First-principles data

amorphous mixed oxide of indium, gallium and zinc in the atomic proportions 4:2:3, O atom (neighbours In at 2.06 Å (which has 5 O), In at 2.17 Å (6 O), Zn at 2.17 Å (5 O), In at 2.18 Å (6 O)), non-defective cell, melt-quench realization 6 by LAK ΔSCF on r²SCAN geometries (remark: not checked against measurements; a learned potential made the glass) -> O 1s XPS binding energy shift vs. the mean over O atoms in the defect-free film -0.15 eV
Rh(CH2CHCH2)3* → Rh(CH2CHCH2)2(CH2CHCH)* + H* on Rh(111) precovered with 3.8 NH/nm², surface cell area 1.57 nm² by r²SCAN+rVV10//rev-vdW-DF2 (remark: the same calculation in rev-vdW-DF2 missed its lab check on clean surfaces' barriers; any barrier to entering the layer is left out; the slab's lower magnetic state isn't used) -> transition-state energy relative to the gas-phase reactant -0.50 eV